SevenNet-l3i5+D3(BJ) (machine-learned potential) predicts that monoclinic In₈Te₂Se₃S₃ (Cm) has a K0 of 25 GPa. EAM (force field) predicts that monoclinic Ni₈CuAu₂ (C2/m) has a K0 of 146 GPa. PET-OMat-S (machine-learned potential) predicts that rhombohedral Au₃CuSn₃ (R3̄) has a K0 of 50 GPa. GGA-PBEsol predicts that monoclinic Zr₆C₅ (C2/m) has a K0 of 197 GPa. GGA-PBEsol predicts that A15 V₃Pt (Pm3̄n) has a K0 of 240 GPa. PET-OMAD-S (machine-learned potential) gives orthorhombic Sc₆Zn₅Si (Cmmm) a K0 of 80 GPa. r²SCAN predicts that CaPb2SnTe2S2 (P2/m) has a K0 of 48 GPa. GGA-PBEsol gives orthorhombic Cr₅Fe₃ (Cmmm) a K0 of 255 GPa. SevenNet-0 (machine-learned potential) predicts that tetragonal Nd₂Bi₃SbO₈I₂ (I4mm) has a K0 of 52 GPa. r²SCAN predicts that LiCuAl2Se4 (I-42m) has a K0 of 56 GPa. GGA-PBEsol predicts that cubic Cs₂TlMnCl₆ (Fm3̄m) has a K0 of 24 GPa. r²SCAN predicts that Ag3Sb (P63/mmc) has a K0 of 87 GPa. MACE-MPA-0 (machine-learned potential) gives La2RuRh3Si2P2 (C2) a K0 of 122 GPa. GGA-PBEsol predicts that orthorhombic Pd₂In₃Pb (Fmm2) has a K0 of 90 GPa. r²SCAN gives orthorhombic Hf₂RePt (Cmmm) a K0 of 206 GPa. HSE gives Na3LiMn2Br4Cl4 (Pm) a K0 of 16 GPa. GGA-PBEsol predicts that trigonal Sc₂Pt₃Sn (P3̄m1) has a K0 of 151 GPa. SevenNet-l3i5 (machine-learned potential) predicts that monoclinic CuI₂Cl (P2₁/m) has a K0 of 13 GPa. PET-OMAD-S (machine-learned potential) gives tetragonal MgRh₄Ge₆ (I4̄2m) a K0 of 140 GPa. PET-OMat-S (machine-learned potential) predicts that CuMn2Sn2 (Pmma) has a K0 of 76 GPa. MACE-MPA-0 (machine-learned potential) predicts that monoclinic Sc₃Cu₃Se₄S₂ (Cm) has a K0 of 70 GPa. PET-OMat-S (machine-learned potential) gives orthorhombic Co₄NiAg₃ (Cmmm) a K0 of 139 GPa. MACE-MPA-0 (machine-learned potential) predicts that monoclinic Ag₃Cd₂BiO₆ (C2/m) has a K0 of 83 GPa. MACE-MPA-0 (machine-learned potential) gives tetragonal Zr₂VSi₂ (P4/mbm) a K0 of 143 GPa.